Calculated properties

TaCo3 (Pm-3m), constrained to the TaRu3 lattice
functional: PW91
bulk modulus: 83 GPa

Sr2ScTaO6 (Amm2)
functional: SevenNet-l3i5 (machine-learned potential)
lowest optical phonon at the zone centre (negative if imaginary): 55.66 cm⁻¹

SrMgOS (R3m)
functional: HSE06@PBE
calculated band gap: 3.33 eV

Rb6GaAlO6 (Cm), -3.6% biaxial strain in the (001) plane, other dimensions held
functional: HSE06@PBE
calculated band gap: 4.35 eV

LiLaTi2O6 (Pmm2)
functional: r2SCAN
remark: doubtful
hole mass (harmonic mean over directions): 1.461 m_e

SnGeSi14 (P-42m), ε_biax = +0.8% in the (001) plane
functional: PBE
energy relative to the unstrained cell: 1.234 meV/atom
mean in-plane stress, positive in tension: 1.182 GPa

Ti2GaAl (P4/mmm), ε_biax = +2.25% in the (001) plane
functional: LDA
density of states within about 0.2 eV of the Fermi level: 0.788 states/eV per atom
energy relative to the unstrained cell: 9.046 meV/atom
mean in-plane stress, positive in tension: 3.851 GPa

Li2V3BiO8 (C2/c)
functional: PBE+U
magnetic moment: 0.00 μB per atom

GaP (P-6m2)
functional: PBE
bulk modulus: 73 GPa
measured: GaP (zincblende, F-43m): bulk modulus = 88 GPa

perovskite BaSnO3
functional: PBE+SOC
electron effective mass: 0.12 electron masses
measured: BaSnO3 (cubic perovskite, Pm-3m): electron mass = 0.19 m_e (film, 1.6e+19 carriers per cm³, n-type, at or below this carrier density)

KSrHfBiO6 (P4_2/mmc)
functional: SevenNet-0 (machine-learned potential)
shear modulus (Hill average): 79.26 GPa
Young's modulus (Hill average): 195.7 GPa
highest zone-centre vibration of the computed cell: 763.0 cm⁻¹
energy relative to the F-43m order: 12.30 meV/atom
Poisson's ratio (Hill average): 0.234
longitudinal speed of sound in a polycrystal: 5.768 km/s

cubic SrF2
functional: GW (G0W0@PBE)
calculated band gap: 10.18 eV